Computed values

## SrRhPdSnSb (space group P4/nmm)
DFT-r2SCAN results
Sb 5p PDOS at E<sub>F</sub> (states/eV/Sb atom): 0.39

## Cs2AgSbBr6 double perovskite (space group Fm-3m)
r2SCAN+rVV10 results
Sb 5p PDOS per atom integrated over occupied states: 2.2
Br 4p PDOS per atom integrated over occupied states: 5.5
occupied Br 4p band centre relative to the VBM: -2.83 eV

## Co2SnAs (space group P21/c)
r2SCAN+SOC results
MAE per unit volume: 0.099 MJ/m³
anisotropy energy E<sub>ani</sub>: 0.036 meV per magnetic atom

## monoclinic Na<sub>2</sub>Sn(CO<sub>3</sub>)(SO<sub>4</sub>) (space group P2<sub>1</sub>/m, monoclinic), 119Sn Mössbauer spectrum
DFT-r2SCAN results
Sn Mössbauer shift δ (w.r.t. CaSnO<sub>3</sub> or SnO<sub>2</sub>): 3.76 mm/s
Sn quadrupole splitting: 1.89 mm/s
electric field gradient (EFG) V<sub>zz</sub> at tin nuclei: -22.5 ×10²¹ V/m²
(V<sub>xx</sub> − V<sub>yy</sub>)/V<sub>zz</sub> at the Sn site: 0.25

## Hf6AlBi2 (space group P-62m)
DFT-r2SCAN results
minimum Hf–Al interatomic distance: 2.69 Å
minimum Hf–Bi interatomic distance: 2.97 Å

## CuNi4La2B4 (space group C2/m, monoclinic)
DFT-r2SCAN results
elastic stiffness constant C<sub>46</sub>: -4.6 GPa

## tetragonal CePaSi<sub>2</sub>O<sub>8</sub> (space group I-4m2, tetragonal)
DFT-r2SCAN results
mean Bader effective charge Q<sub>B</sub> of Ce: 2.33 e
mean Bader effective charge Q<sub>B</sub> of Pa: 3.06 e
mean Bader effective charge Q<sub>B</sub> of Si: 3.31 e
mean Bader effective charge Q<sub>B</sub> of O: -1.50 e

## monoclinic RbTlSiTe<sub>2</sub>S (space group C2/m, monoclinic)
r2SCAN+rVV10 results
ΔE<sub>hull</sub>: 8 meV per atom
cohesion energy: 3.39 eV/atom
mass per unit volume: 4.94 g/cm3
heat of formation with spin-orbit effects included: -0.687 eV/atom

## US4Cl (space group P-1, triclinic)
r2SCAN+rVV10 results
m<sub>e</sub>* at 3° from a: 2.4 m_0
m<sub>e</sub>* (18° from c*): 28 m_0

## monoclinic C<sub>10</sub>H<sub>18</sub>O<sub>7</sub> (space group P2<sub>1</sub>, monoclinic)
r2SCAN+rVV10 shifted to the HSE06 gap results
zero-frequency electronic refractive index: 1.56
high-frequency dielectric constant: 2.42
refractive index at 589 nm: 1.57
optical anisotropy Δn in the long-wavelength limit: 0.029
Δn(589 nm): 0.031
ν<sub>d</sub>: 75

## Hf3Al7 (space group C2/m)
DFT-r2SCAN results
⟨V<sub>Bader</sub>⟩(Hf): 17.2 Å³
⟨V<sub>Bader</sub>⟩(Al): 17.3 Å³

## hexagonal La<sub>3</sub>NiIr<sub>2</sub>Sn<sub>3</sub> (space group P-62m, hexagonal)
DFT-r2SCAN results
Ir 5d PDOS per atom integrated over occupied states: 8.1
centre of gravity of the occupied Ir 5d states with respect to the Fermi energy: -2.24 eV
Sn 5s PDOS per atom integrated over occupied states: 1.4
centre of gravity of the occupied Sn 5s states with respect to the Fermi energy: -7.55 eV
Sn 5p PDOS per atom integrated over occupied states: 2.8
centre of gravity of the occupied Sn 5p states with respect to the Fermi energy: -2.80 eV

## BaLaAuSe3 (space group P21/m)
r2SCAN+rVV10 results
elastic stiffness constant C<sub>46</sub>: 1.6 GPa

## orthorhombic cupric molybdate (space group Cmcm, orthorhombic)
r2SCAN+U results
calculated bandgap: 2.2 eV

## monoclinic VAs<sub>2</sub>O<sub>7</sub> (space group P2<sub>1</sub>, monoclinic)
r2SCAN+U results
effective electron mass in the a direction: 7.6 m_0
electron effective mass along the b axis: 22 m_0

## orthorhombic Bi<sub>2</sub>CuHfS<sub>5</sub> (space group Cmc2<sub>1</sub>, orthorhombic)
r2SCAN+rVV10 results
minimum Cu–S interatomic distance: 2.27 Å
minimum Hf–S interatomic distance: 2.44 Å
minimum Bi–S interatomic distance: 2.66 Å

## orthorhombic potassium metaplumbate (space group Pnma, orthorhombic)
r2SCAN shifted to the HSE06 gap results
refractive index n<sub>a</sub> at 589 nm: 2.04
refractive index n<sub>b</sub> at 589 nm: 1.93
refractive index along the c axis at 589 nm: 1.95

## Na2NiRhF8 (space group Cmmm)
r2SCAN+U results
Néel point: 11 K
MFA critical temperature T<sub>c</sub>: 25 K
Curie–Weiss θ: 15 K
energy span of the magnon dispersion: 18 meV
spin-wave velocity along the fastest direction: 1.4 km s⁻¹
lowest magnon propagation speed: 0.54 km s⁻¹

## tetragonal Mn<sub>6</sub>NiPdN<sub>2</sub> (space group P4/mmm, tetragonal)
DFT-r2SCAN results
real part of the dielectric function at 633 nm: 3.3
ε<sub>2</sub> at 633 nm: 18

## orthorhombic BaCuScTe<sub>3</sub> (space group Cmcm, orthorhombic)
r2SCAN+rVV10 results
bandgap pressure coefficient α<sub>P</sub>: -41.4 meV/GPa
calculated dE_g/d ln V: 1.86 eV
calculated direct band gap deformation potential ∂E<sub>g</sub>,dir/∂ln V: 1.01 eV
incompressibility K: 44.9 GPa

## BaIr2GaSn (space group P4/nmm)
DFT-r2SCAN results
elastic stiffness constant C<sub>11</sub>: 165 GPa
elastic stiffness constant C<sub>12</sub>: 71.8 GPa
elastic stiffness constant C<sub>13</sub>: 88.1 GPa
elastic stiffness constant C<sub>33</sub>: 143 GPa
elastic stiffness constant C<sub>44</sub>: 39.0 GPa
elastic stiffness constant C<sub>66</sub>: 41.5 GPa

## WMnIr2 (space group P4/mmm)
DFT-r2SCAN results
E<sub>f</sub>: -0.3 eV/atom

## orthorhombic CsU<sub>2</sub>O<sub>4</sub>F<sub>5</sub> (space group Cmcm, orthorhombic)
DFT-r2SCAN results
⟨V<sub>Bader</sub>⟩(Cs): 37.8 Å³
⟨V<sub>Bader</sub>⟩(U): 14.3 Å³
⟨V<sub>Bader</sub>⟩(O): 19.2 Å³
⟨V<sub>Bader</sub>⟩(F): 14.8 Å³

## MnNi4Ga (space group C2/m)
DFT-r2SCAN results
elastic stiffness constant C<sub>46</sub>: -4.7 GPa

## orthorhombic ordered Mg<sub>0.5</sub>Zn<sub>0.5</sub> (space group Pmma, orthorhombic)
DFT-r2SCAN results
resistivity × MFP, worst axis: 12.6 ×10⁻¹⁶ Ω m²

## BaCuN (space group P42/mmc)
DFT-r2SCAN results
ε″ (interband, 3 eV): 4.7
ε″ (interband, 5 eV): 5.2

## rhombohedral CrPoO<sub>2</sub> (space group R-3m, rhombohedral)
r2SCAN+U results
minimum Cr–O interatomic distance: 2.06 Å
minimum Po–O interatomic distance: 2.40 Å

## Zr2WB6 (space group P6/mmm)
DFT-r2SCAN results
plasma frequency: 6.37 eV
v<sub>F</sub>,rms: 7.56 ×10⁵ m/s
λ × ρ<sub>0</sub>: 9.58 ×10⁻¹⁶ Ω m²
lowest plasma frequency ω<sub>p</sub>: 6.25 eV
max. plasma freq.: 6.43 eV
product of resistivity and electron mean free path along the most favourable axis: 9.57 ×10⁻¹⁶ Ω m²

## monoclinic SnGeO<sub>3</sub> (space group C2/c, monoclinic)
DFT-r2SCAN results
ΔE<sub>hull</sub>: 104 meV per atom
cohesion energy: 4.70 eV/atom
mass per unit volume: 5.44 g/cm3
heat of formation with spin-orbit effects included: -1.557 eV/atom

## cubic MgMnCu<sub>4</sub> (space group F-43m, cubic)
DFT-r2SCAN results
unscreened Drude plasma energy: 5.82 eV
lowest plasmon energy: 11.27 eV
plasmonic quality factor −ε<sub>1</sub>/ε<sub>2</sub> at 633 nm: 1.1
solar absorptance at zero transmittance: 24 %
luminous transmittance of a 10 nm thick film: 31 %
mean interband ε″ (800–2500 nm): 46

## orthorhombic Sr<sub>2</sub>IrPtIn<sub>4</sub> (space group Amm2, orthorhombic)
DFT-r2SCAN results
minimum Ir–In interatomic distance: 2.77 Å
minimum Pt–In interatomic distance: 2.81 Å
minimum Sr–Ir interatomic distance: 3.07 Å
minimum Sr–Pt interatomic distance: 3.08 Å

## monoclinic Rb<sub>2</sub>NaUSe<sub>4</sub> (space group P2/m, monoclinic)
r2SCAN+rVV10 results
ΔE<sub>hull</sub>: 16 meV per atom
cohesion energy: 3.90 eV/atom
mass per unit volume: 5.06 g/cm3
heat of formation with spin-orbit effects included: -1.458 eV/atom